Ni2Mo3O8 in P63mc, no. 186 by r²SCAN+U and HSE06 (remark: signs depend on the cell's orientation) → piezoelectric strain constant d15 18.7 pC/N, piezoelectric strain constant d31 0.3 pC/N, piezoelectric strain constant d33 0.4 pC/N
ordered Mg0.5Cd0.5S in P-4m2, no. 115 by r2SCAN → heat of formation -1.22 eV atom⁻¹